Q: What does r²SCAN+rVV10 give for the reaction [S]* + AlMe2(OiPr) → Me* + [S]AlMe(OiPr)* (AlMe2(OiPr) = isopropoxodimethylaluminium) at a full inhibitor layer of butanethiol (bound by BuSH → C4H9* + S* + ½ H2; 2.7 per nm²) on bare tungsten(110) (1.48 nm² surface unit cell) (remark: an unconfirmed saddle)?
A: The Bader charge of the reacting W atom at the transition state is 0.17 e, the Bader charge of the reacting S atom at the transition state is -1.19 e, the Bader charge of the reacting Al atom at the transition state is 2.41 e and the Bader charge of the reacting C atom at the transition state is -0.74 e.